Computed values

optB86b-vdW predicts that WZnAl2 (I-4m2, No. 119) has a D(E) averaged from about 0.2 eV below to about 0.2 eV above EF of 0.143 states/eV per atom.
GGA-PBEsol gives Hf2PtNiGe2 (R3m, No. 160) a formation enthalpy of -0.86 eV/atom.
r²SCAN gives LuInS2 (P63/mmc, No. 194) (remark: without LO-TO splitting) a highest optical phonon frequency at Γ of 287 cm⁻¹.
r²SCAN gives NbZn2Ag (P4/mmm) a formation enthalpy of -0.09 eV/atom.
HSE gives Rh2PdZn3 (P4/mmm, No. 123) (at a pressure of 12 GPa) a cell volume per atom of 12.8 Å^3/atom.
GGA-PBEsol gives KTlCu4Nb2S8 (Pm, No. 6) (-1% equibiaxial strain in (100)) a ⟨ε∞⟩ of 6.704 and an orientationally averaged refractive index in the long-wavelength limit of 2.589.
M11-L predicts that MgB2GeN4 (I-42m, No. 121) has a theoretical energy band gap of 3.82 eV.
MACE-MPA-0 (machine-learned potential) predicts that BaRu2Sn (R-3m, No. 166) has a lowest zone-center optical phonon frequency (negative if imaginary) of 45.10 cm⁻¹.
r²SCAN0 predicts that In2GaBP3Sb (Amm2, No. 38) has a theoretical energy band gap of 1.78 eV.
rVV10 gives BaBi2S4 (R-3m) (on the lattice of SrBi2S4) (remark: without LO-TO splitting) a highest optical phonon frequency at Γ of 265 cm⁻¹.
HSE predicts that Na2LiTaS4 (P-42m, No. 111) ([100] axis strained uniaxially by +2%) has a cell parameter along the c axis of 6.105 Å, a ρ of 2.028 g/cm³, an average nearest-neighbour interatomic distance of 2.453 Å, a minimum distance from Li to its nearest neighbors of 2.507 Å, a longest Li–X distance (X = first-shell neighbor) of 2.507 Å and an average transverse strain of -0.132 %.
r²SCAN gives B2 TiCo (+3% (110) biaxial strain, out-of-plane dimension fixed) an average nearest-neighbour interatomic distance of 2.613 Å, a minimum distance from Ti to its nearest neighbors of 2.613 Å and a longest Ti–X distance (X = first-shell neighbor) of 2.664 Å.
GGA-PBEsol gives Cu2Al3 (P-3m1) (-1% uniaxial strain along [11-20]) a lowest zone-center optical phonon frequency (negative if imaginary) of 125.4 cm⁻¹.
optPBE-vdW predicts that CuGeAs2 (I-42d, No. 122) has a cell volume per atom of 22.5 Å^3/atom.
DFT-LDA gives WPt (Pmma) a bulk elastic modulus of 341 GPa.
GGA-PBEsol gives PbSe2 (Pa-3) (-1.2% biaxial strain in the (111) plane) a strain energy per atom of 0.657 meV atom⁻¹ and an average in-plane stress (σxx + σyy)/2 (tensile > 0) of -0.286 GPa.
PET-OMAD-S (machine-learned potential) predicts that AgMg2GaO4 (I-42m, No. 121) has a lowest zone-center optical phonon frequency (negative if imaginary) of 80.00 cm⁻¹.
HSE predicts that AgAl7 (Fmmm, No. 69) has a D(E) averaged from about 0.2 eV below to about 0.2 eV above EF of 0.307 states/eV per atom.
In experiments on unstrained CaF2 (fluorite, Fm-3m), the static permittivity is 6.79 (at radio frequency). r²SCAN+D4 gives cubic CaF2 ([110] axis strained uniaxially by +1%) a total (electronic + ionic) dielectric constant of 7.2.
r²SCAN+rVV10 predicts that Sr2H4SeS3 (Cm, No. 8) ([001] axis strained uniaxially by -2%) has a theoretical energy band gap of 3.54 eV.
TASK predicts that YScIn2N4 (I4/mmm, No. 139) (remark: doubtful: the result may have an error that comes from the set-up or the analysis) has a theoretical energy band gap of 0.94 eV.
rev-vdW-DF2 gives Heusler alloy TiRu2Ge (shear strain of +5.4% between the [110] and [001] directions) a D(E) averaged from about 0.2 eV below to about 0.2 eV above EF of 0.068 states/eV per atom, a strain energy per atom of 14.27 meV atom⁻¹ and a τ_shear of 6.052 GPa.
r²SCAN gives ZrRuFeSi (F-43m, No. 216) (remark: doubtful) a CBM effective mass of 0.72 m_e.
r²SCAN predicts that PtAu3 (C2/m, No. 12) (-1.2% equibiaxial strain in (001)) has a lattice parameter a of 9.391 Å, a unit-cell parameter b of 2.904 Å, a cell parameter along the c axis of 5.014 Å, a ρ of 19.38 g/cm³, an average nearest-neighbour interatomic distance of 2.833 Å and a minimum distance from Pt to its nearest neighbors of 2.833 Å.